Computed values

aluminium nitride, complex of Al-site Sc and an Al vacancy defect (Sc_Al–Vac_Al), charge -2, spin 1/2, about C1 symmetry, nucleus: N with 4 Al at 1.89 to 1.90 Å, 2.89 Å from the atom with the most spin by r2SCAN on HSE06 geometries => ¹⁴N nuclear quadrupole coupling constant -0.05 MHz, Voronoi spin population of the atom 0.037 electrons